Computed values

1. perfect fcc lattice of copper, tension normal to (320) at 0 K, lateral lattice fixed, no shear, smallest cell so no slip is possible, tensile stress positive: RPBE normal stress under 18% tensile strain 15.1 GPa, normal stress under 21% tensile strain 15.8 GPa, normal stress under 24% tensile strain 16.3 GPa, normal stress under 27% tensile strain 16.5 GPa, normal stress under 30% tensile strain 16.7 GPa, normal stress under 33% tensile strain 16.7 GPa